Calculated properties

wurtzite GaN alloyed with B at 12.5% of the cation sites, zero stress, single Ga₄₂B₆N₄₈ SQS, homogeneous polarization switching via the nonpolar h-BN-like phase
functional: HSE06 on r2SCAN+rVV10 geometries
remark: not checked against measurements
switching barrier E_b: 406.0 meV per formula unit

Pca2₁ HfO₂ with 12.5% In on cation sites, compensated by vacancies on 3.12% of O sites, stress-free, one Hf₂₈In₄O₆₂ SQS, homogeneous ferroelectric reversal, oxygen shifting across the cation planes via the Pbcm phase
functional: r2SCAN+rVV10
remark: not checked against measurements
switching barrier E_b: 158.1 meV per formula unit
energy difference between the reversed and initial states at fixed dopant positions: 7.1 meV per formula unit
P_s = ΔP/2 along the c axis: 69.3 μC/cm²

polar orthorhombic (Pca21) ZrO2 with In on 12.5% of the cation sites and Ta on 12.5% of the cation sites, stress-free, one quasi-random Zr24In4Ta4O64 cell, lowest unconstrained path found for polarization reversal in 32 formula units
functional: LDA
remark: not checked against measurements
switching barrier E_b: 34.5 meV per formula unit

polar orthorhombic Hf₀.₅Zr₀.₅O₂ with both Sn substitution (6.25% of cation sites) and uncompensated O-site vacancies (1.56% of O sites), zero external stress, single Hf₁₅Zr₁₅Sn₂O₆₃ SQS cell, concerted ferroelectric switching via tetragonal geometry
functional: HSE06 on r2SCAN+rVV10 geometries
remark: not checked against measurements
switching barrier E_b: 50.9 meV per formula unit

wurtzite GaN alloyed with Sc at 50% of the cation sites, (0001)-oriented film at +1% biaxial strain, single Ga₂₄Sc₂₄N₄₈ special quasirandom structure, lowest unconstrained polarization-switching path found for 48 formula units
functional: r2SCAN+rVV10
remark: not checked against measurements
switching barrier E_b: 53.2 meV per formula unit

wurtzite Al₀.₆₇Sc₀.₃₃N alloyed with Y at 2.08% of the cation sites, zero stress, single Al₃₁Sc₁₆YN₄₈ SQS, lowest-energy unconstrained switching path found, 48 f.u. reversed
functional: r2SCAN
remark: not checked against measurements
switching barrier E_b: 61.4 meV per formula unit

Pca2₁ Hf₀.₅Zr₀.₅O₂ with 6.25% Pb on cation sites, compensated by vacancies on 3.12% of O sites, stress-free, one Hf₁₅Zr₁₅Pb₂O₆₂ SQS, homogeneous ferroelectric reversal, oxygen shifting across the cation planes via the Pbcm phase
functional: r2SCAN+rVV10
remark: not checked against measurements
switching barrier E_b: 130.4 meV per formula unit
energy difference between the reversed and initial states at fixed dopant positions: 1.4 meV per formula unit
P_s = ΔP/2 along the c axis: 63.5 μC/cm²

wurtzite Ga₀.₇₅Sc₀.₂₅N alloyed with Gd at 4.17% of the cation sites, zero stress, single Ga₃₄Sc₁₂Gd₂N₄₈ SQS, homogeneous polarization switching via the nonpolar h-BN-like phase
functional: PBEsol
remark: not checked against measurements
switching barrier E_b: 227.1 meV per formula unit
energy difference between the reversed and initial states at fixed dopant positions: 4.0 meV per formula unit

ZrO₂:Si (Pca2₁, Si on 6.25% of cation sites), (111)-oriented film at -1% biaxial strain, single Zr₃₀Si₂O₆₄ special quasirandom structure, lowest unconstrained polarization-switching path found for 32 formula units
functional: LDA
remark: not checked against measurements; the path passes a structure below both polar states
switching barrier E_b: 0.9 meV per formula unit

w-GaN with mutually compensating cation and nitrogen vacancies (2.08% and 2.08% of the respective sublattices), zero stress, Ga₄₇N₄₇ supercell, homogeneous polarization switching via the layered hexagonal phase
functional: PBEsol
remark: not checked against measurements
switching barrier E_b: 398.7 meV per formula unit
energy difference between the reversed and initial states at fixed dopant positions: -0.1 meV per formula unit

wurtzite Al0.75Sc0.25N with Zn on 2.08% of the cation sites and Si on 2.08% of the cation sites, stress-free, one quasi-random Al34Sc12SiZnN48 cell, lowest unconstrained path found for polarization reversal in 48 formula units
functional: PBEsol
remark: not checked against measurements
switching barrier E_b: 71.2 meV per formula unit

polar orthorhombic (space group No. 29) Hf₀.₅Zr₀.₅O₂ co-substituted with La (6.25% of cation sites) and Ti (3.12% of cation sites) plus compensating O-site vacancies (1.56% of O sites), unstressed, a single quasi-random Zr₁₅Hf₁₄La₂TiO₆₃ supercell, uniform P reversal in which polar and spacer layers trade places
functional: r2SCAN
remark: not checked against measurements
switching barrier E_b: 36.9 meV per formula unit
energy difference between the reversed and initial states at fixed dopant positions: 1.0 meV per formula unit
P_s = ΔP/2 along the c axis: 45.7 μC/cm²

polar orthorhombic (space group No. 29) ZrO₂ co-substituted with Al (3.12% of cation sites) and Sc (3.12% of cation sites) plus compensating O-site vacancies (1.56% of O sites), stress-free, one Zr₃₀AlScO₆₃ SQS, homogeneous ferroelectric reversal, oxygen shifting across the cation planes via the Pbcm phase
functional: PBEsol
remark: not checked against measurements
switching barrier E_b: 119.9 meV per formula unit
energy difference between the reversed and initial states at fixed dopant positions: 2.3 meV per formula unit
P_s = ΔP/2 along the c axis: 67.6 μC/cm²

polar orthorhombic (Pca21) HfO2 with Mg on 3.12% of the cation sites and compensating vacancies on 1.56% of the O sites, (111) film at -1% biaxial strain, one quasi-random Hf31MgO63 cell, uniform polarization reversal with oxygen crossing the cation planes, through Pbcm
functional: r2SCAN
remark: not checked against measurements
switching barrier E_b: 167.2 meV per formula unit
energy difference between the reversed and initial states at fixed dopant positions: 0.5 meV per formula unit
P_s = ΔP/2 along the c axis: 67.1 μC/cm²

ZrO₂:Ce (Pca2₁, Ce on 9.38% of cation sites), unstressed, a single quasi-random Zr₂₉Ce₃O₆₄ supercell, uniform P reversal in which polar and spacer layers trade places
functional: r2SCAN+rVV10
remark: not checked against measurements
switching barrier E_b: 25.8 meV per formula unit
energy difference between the reversed and initial states at fixed dopant positions: 0.0 meV per formula unit
P_s = ΔP/2 along the c axis: 49.0 μC/cm²

HfO₂ (Pca2₁), (011) film at -2% in-plane biaxial strain, single-domain switching, cross-plane oxygen motion through Pbcm
functional: r2SCAN
remark: not checked against measurements
switching barrier E_b: 175.1 meV per formula unit
P_s = ΔP/2 along the c axis: 67.3 μC/cm²

wurtzite Al₀.₆₇Sc₀.₃₃N alloyed with B at 16.7% of the cation sites, (0001)-oriented film at -3% biaxial strain, single Al₂₄Sc₁₆B₈N₄₈ special quasirandom structure, lowest unconstrained polarization-switching path found for 48 formula units
functional: PBEsol
remark: not checked against measurements; the path passes a structure below both polar states
switching barrier E_b: 23.2 meV per formula unit

ZrO₂:(In,Nb) in the polar Pca2₁ phase, on 12.5% and 12.5% of cation sites respectively, stress-free, one Zr₂₄In₄Nb₄O₆₄ SQS, homogeneous ferroelectric reversal, oxygen shifting across the cation planes via the Pbcm phase
functional: PBEsol
remark: not checked against measurements
switching barrier E_b: 121.9 meV per formula unit
energy difference between the reversed and initial states at fixed dopant positions: 2.6 meV per formula unit
P_s = ΔP/2 along the c axis: 67.4 μC/cm²

wurtzite GaN co-doped with Zn (8.33% of cation sites) and Zr (8.33% of cation sites), zero stress, single Ga₄₀Zn₄Zr₄N₄₈ SQS, homogeneous polarization switching via the nonpolar h-BN-like phase
functional: HSE06 on r2SCAN+rVV10 geometries
remark: not checked against measurements
switching barrier E_b: 361.8 meV per formula unit

polar orthorhombic (Pca21) Hf0.5Zr0.5O2 with Yb on 12.5% of the cation sites and compensating vacancies on 3.12% of the O sites, stress-free, one quasi-random Hf14Zr14Yb4O62 cell, uniform polarization reversal with the polar and spacer layers swapping roles
functional: PBEsol
remark: not checked against measurements
switching barrier E_b: 38.9 meV per formula unit
energy difference between the reversed and initial states at fixed dopant positions: 37.5 meV per formula unit
P_s = ΔP/2 along the c axis: 41.2 μC/cm²

Al,F-codoped polar orthorhombic HfO₂ (Pca2₁) with Al on 6.25% of cation sites and F on 3.12% of anion sites, unstressed, a single quasi-random Hf₃₀Al₂O₆₂F₂ supercell, uniform P reversal in which polar and spacer layers trade places
functional: r2SCAN
remark: not checked against measurements
switching barrier E_b: 46.6 meV per formula unit
energy difference between the reversed and initial states at fixed dopant positions: 29.9 meV per formula unit
P_s = ΔP/2 along the c axis: 43.0 μC/cm²

Pca2₁ Hf₀.₅Zr₀.₅O₂ with 6.25% Fe on cation sites, compensated by vacancies on 1.56% of O sites, zero external stress, single Hf₁₅Zr₁₅Fe₂O₆₃ SQS cell, concerted ferroelectric switching via tetragonal geometry
functional: r2SCAN+rVV10
remark: not checked against measurements; the tetragonal structure is distorted
switching barrier E_b: 45.5 meV per formula unit
energy difference between the reversed and initial states at fixed dopant positions: 7.2 meV per formula unit
P_s = ΔP/2 along the c axis: 49.5 μC/cm²

HfO₂:Si (Pca2₁, Si on 6.25% of cation sites), (001) thin film, in-plane biaxial strain -1%, one Hf₃₀Si₂O₆₄ quasirandom supercell, homogeneous ferroelectric switching along the polar/spacer layer-exchange path
functional: HSE06 on r2SCAN+rVV10 geometries
remark: not checked against measurements
switching barrier E_b: 40.9 meV per formula unit

wurtzite AlN co-doped with Ca (4.17% of cation sites) and Zr (4.17% of cation sites), zero stress, single Al₄₄Ca₂Zr₂N₄₈ SQS, homogeneous polarization switching via the nonpolar h-BN-like phase
functional: PBEsol
remark: not checked against measurements
switching barrier E_b: 167.8 meV per formula unit
energy difference between the reversed and initial states at fixed dopant positions: 6.3 meV per formula unit
P_s = ΔP/2 along the c axis: 127.1 μC/cm²

polar orthorhombic (Pca21) ZrO2 with Ca on 3.12% of the cation sites and compensating vacancies on 1.56% of the O sites, (111) film at 0% biaxial strain, one quasi-random Zr31CaO63 cell, lowest unconstrained path found for polarization reversal in 32 formula units
functional: r2SCAN
remark: not checked against measurements
switching barrier E_b: 27.7 meV per formula unit

wurtzite AlN with B on 16.7% of the cation sites, (0001) film at -1% biaxial strain, one quasi-random Al40B8N48 cell, uniform polarization reversal through the layered hexagonal structure
functional: PBEsol
remark: not checked against measurements
switching barrier E_b: 392.5 meV per formula unit
energy difference between the reversed and initial states at fixed dopant positions: 1.1 meV per formula unit

polar orthorhombic (Pca21) Hf0.5Zr0.5O2 with Al on 3.12% of the cation sites, Ga on 3.12% of the cation sites and compensating vacancies on 1.56% of the O sites, stress-free, one quasi-random Hf15Zr15AlGaO63 cell, uniform polarization reversal with the polar and spacer layers swapping roles
functional: r2SCAN
remark: not checked against measurements
switching barrier E_b: 42.4 meV per formula unit
energy difference between the reversed and initial states at fixed dopant positions: 23.2 meV per formula unit
P_s = ΔP/2 along the c axis: 42.4 μC/cm²

wurtzite Ga₀.₇₅Sc₀.₂₅N alloyed with Lu at 4.17% of the cation sites, zero stress, single Ga₃₄Sc₁₂Lu₂N₄₈ SQS, homogeneous polarization switching via the nonpolar h-BN-like phase
functional: LDA
remark: not checked against measurements
switching barrier E_b: 222.3 meV per formula unit
energy difference between the reversed and initial states at fixed dopant positions: 3.6 meV per formula unit
P_s = ΔP/2 along the c axis: 120.4 μC/cm²

Pca2₁ HfO₂ with 6.25% Al on cation sites, compensated by vacancies on 1.56% of O sites, (001) thin film, in-plane biaxial strain -1%, one Hf₃₀Al₂O₆₃ quasirandom supercell, homogeneous ferroelectric switching along the polar/spacer layer-exchange path
functional: LDA
remark: not checked against measurements
switching barrier E_b: 60.6 meV per formula unit
energy difference between the reversed and initial states at fixed dopant positions: 30.0 meV per formula unit
P_s = ΔP/2 along the c axis: 51.3 μC/cm²

Pca2₁ ZrO₂ with 3.12% Sr on cation sites, compensated by vacancies on 1.56% of O sites, (111)-oriented film at +1% biaxial strain, single Zr₃₁SrO₆₃ special quasirandom structure, lowest unconstrained polarization-switching path found for 32 formula units
functional: PBEsol
remark: not checked against measurements
switching barrier E_b: 23.4 meV per formula unit

polar orthorhombic (Pca21) Hf0.25Zr0.75O2 with uncompensated vacancies on 1.56% of the O sites, stress-free, one quasi-random Zr24Hf8O63 cell, uniform polarization reversal through the tetragonal structure
functional: r2SCAN
remark: not checked against measurements
switching barrier E_b: 49.6 meV per formula unit
energy difference between the reversed and initial states at fixed dopant positions: 0.8 meV per formula unit
P_s = ΔP/2 along the c axis: 52.6 μC/cm²

ZrO₂:Ce (Pca2₁, Ce on 6.25% of cation sites), -2% biaxially strained (111) film, disorder represented by a single Zr₃₀Ce₂O₆₄ SQS, concerted polarization flip via Pbcm as the oxygens pass between cations from one side of their plane to the other
functional: HSE06 on r2SCAN+rVV10 geometries
remark: not checked against measurements
switching barrier E_b: 149.1 meV per formula unit